DFT results

| crystal | symmetry | theory | result |
|---|---|---|---|
| C5H10 | P21/c | r²SCAN+rVV10 shifted to the HSE06 gap | direct absorption onset at α = 1 μm⁻¹ 8.65 eV; calculated absorption edge offset above E_g 0.46 eV; direct absorption onset at α = 10 μm⁻¹ 9.05 eV; coefficient of direct absorption for 589 nm light 0.00 per μm; theoretical maximum power conversion efficiency of a 0.5 μm thick solar cell from direct absorption 0.0 % |
| BaAu2ZnGa | I-4m2 | r²SCAN | Ba-site V_zz 3.30 ×10²¹ V/m²; asymmetry parameter of the electric field gradient at Ba 0.00; size of the Ba NMR quadrupolar coupling C_Q 18.8 MHz; maximum barium nuclear quadrupole resonance (NQR) frequency 9.42 MHz; Zn-site V_zz 2.62 ×10²¹ V/m²; asymmetry parameter of the electric field gradient at Zn 0.00 |
| Na2CuP2O7 | C2/c | r²SCAN+U | energy above the convex hull 0.0 meV per atom; mass density 3.09 g/cc |
| La6SnS4 | Cmcm | r²SCAN+rVV10 | number of electrons in occupied 5p states per Sn atom 3.0; occupied Sn 5p band center relative to the Fermi level -1.71 eV; number of electrons in occupied 3p states per S atom 4.4; occupied S 3p band center relative to the Fermi level -4.65 eV |